compound & space group & case & method & remark & result \\
\hline
calcite-type CoCO$_{3}$ & - & $\mathrm{V_{O}}^{×}$, 40-atom cell & DFT-PBE & - & net spin magnetic moment per cell 0.000 μ_B; maximum atom-resolved spin moment 2.480 μ_B \\
CdZn2O3 & P21 & Ni substituting for Zn (site 2 of 2), 1 in 8 & DFT-r2SCAN & - & net spin magnetic moment per cell 2.042 μ_B; maximum atom-resolved spin moment 1.606 μ_B \\
MgCdZnO3 & P3m1 & Li substituting for Mg, 1 in 4 & DFT-HSE06 & doubtful & net spin magnetic moment per cell 0.060 μ_B; maximum atom-resolved spin moment 0.195 μ_B \\
Al6C3N2 & R-3m & Si substituting for N, 1 in 6 & WC & doubtful: the moment doesn't fit the electron count, so bands are partly filled on this k-mesh & net spin magnetic moment per cell 0.750 μ_B; maximum atom-resolved spin moment 0.162 μ_B \\
BaTiO3 & Cmm2 & neutral Ti vacancy, under +2.4% of biaxial strain in the (110) plane, 30-atom cell & DFT-r2SCAN & - & net spin magnetic moment per cell 4 μ_B; maximum atom-resolved spin moment 0.532 μ_B \\
orthorhombic ordered In$_{0.5}$Ga$_{0.5}$S & Pmn2$_{1}$, orthorhombic & $\mathrm{V_{Ga}}^{×}$, 32-atom cell & mBJ & doubtful & net spin magnetic moment per cell 1 μ_B \\
trigonal LaYO$_{3}$ & P3m1, trigonal & $\mathrm{Ti_{Y}}$, under -1.2% of biaxial strain in the (0001) plane, 16.7% Ti & AM05 & - & net spin magnetic moment per cell 1 μ_B; maximum atom-resolved spin moment 0.459 μ_B \\
tetragonal Sr$_{2}$MnO$_{4}$ & I4/mmm, tetragonal & $\mathrm{V_{O}}^{×}$ (next to 1 Mn), 28-atom cell & WC & doubtful: the moment doesn't fit the electron count, so bands are partly filled on this k-mesh & net spin magnetic moment per cell 0.667 μ_B; maximum atom-resolved spin moment 3.350 μ_B \\
monoclinic ordered Mg$_{0.4}$Cd$_{0.6}$O & C2/m, monoclinic & $\mathrm{V_{Mg}}^{×}$, 30-atom cell & DFT-PBE & - & net spin magnetic moment per cell 2 μ_B; maximum atom-resolved spin moment 0.162 μ_B \\
trigonal ordered Mg$_{0.5}$Zn$_{0.5}$O & P3m1, trigonal & $\mathrm{N_{O}}$ (site 1 of 8), 12.5% N & DFT-PBE & doubtful & net spin magnetic moment per cell 0.177 μ_B; maximum atom-resolved spin moment 0.086 μ_B \\
Ti2Ni2AlSb & R3m & neutral Al vacancy, 24-atom cell & DFT (LDA) & doubtful & net spin magnetic moment per cell 0.000 μ_B; maximum atom-resolved spin moment 0.000 μ_B \\
TiV2MoO10 & P4 & N substituting for O (next to 1 Ti), 1 in 20 & mBJ & doubtful: the moment doesn't fit the electron count, so bands are partly filled on this k-mesh & net spin magnetic moment per cell 1.748 μ_B; maximum atom-resolved spin moment 1.168 μ_B \\
M-YNbO$_{4}$ & - & $\mathrm{N_{O}}$ (3-fold site), 6.25% N & optB86b-vdW & - & net spin magnetic moment per cell 1 μ_B; maximum atom-resolved spin moment 0.467 μ_B \\
orthorhombic Cs$_{6}$Cl$_{5}$Br & Cmmm, orthorhombic & $\mathrm{Se_{Cl}}$ (site 2 of 3), 20% Se & MS2 & - & net spin magnetic moment per cell 1 μ_B; maximum atom-resolved spin moment 0.553 μ_B \\
monoclinic LaYNb$_{2}$O$_{8}$ & C2, monoclinic & $\mathrm{Nb_{i}}^{×}$, 24-atom cell & DFT-PBEsol & - & net spin magnetic moment per cell 1 μ_B; maximum atom-resolved spin moment 0.326 μ_B \\
rhombohedral Li$_{2}$TaNbO$_{6}$ & R3, rhombohedral & $\mathrm{Mn_{Li}}$ (site 1 of 2), 1 in 8 & DFT-PBE & doubtful: the moment doesn't fit the electron count, so bands are partly filled on this k-mesh & net spin magnetic moment per cell 4.867 μ_B; maximum atom-resolved spin moment 4.354 μ_B \\
tetragonal AlVO$_{4}$ & I-4m2, tetragonal & $\mathrm{Zn_{Al}}$, 1 in 5 & DFT-PBE & - & net spin magnetic moment per cell 1 μ_B; maximum atom-resolved spin moment 0.141 μ_B \\
cubic MgZnGa$_{4}$O$_{8}$ & F-43m, cubic & $\mathrm{V_{Ga}}^{×}$, 28-atom cell & DFT-PBE & - & net spin magnetic moment per cell 3 μ_B; maximum atom-resolved spin moment 0.391 μ_B \\
tetragonal RhCuAl$_{4}$ & I422, tetragonal & $\mathrm{Mn_{Cu}}$, 1 in 4 & DFT-PBEsol & doubtful & net spin magnetic moment per cell 1.728 μ_B \\
trigonal LaCeO$_{3}$ & P3m1, trigonal & $\mathrm{V_{La}}^{×}$, 30-atom cell & DFT-PBEsol & - & net spin magnetic moment per cell 3 μ_B; maximum atom-resolved spin moment 0.508 μ_B \\
VF4 & - & O substituting for F (1-fold site) in a sheet, 6.25% O & PBE+U & - & net spin magnetic moment per cell 2.998 μ_B; maximum atom-resolved spin moment 0.995 μ_B \\
InGaPAs & R3m & neutral Ga vacancy, 28-atom cell & DFT-PBE & doubtful & net spin magnetic moment per cell 0.150 μ_B; maximum atom-resolved spin moment 0.015 μ_B \\
Sr2MgH6 & P-3m1 & neutral H vacancy, 27-atom cell & DFT-PBEsol & doubtful & net spin magnetic moment per cell 0.999 μ_B \\
Ge3Si3N8 & Pm & neutral Si vacancy (site 2 of 3), 42-atom cell & PBE+D3 & doubtful: the moment doesn't fit the electron count, so bands are partly filled on this k-mesh & net spin magnetic moment per cell 2.825 μ_B; maximum atom-resolved spin moment 0.482 μ_B \\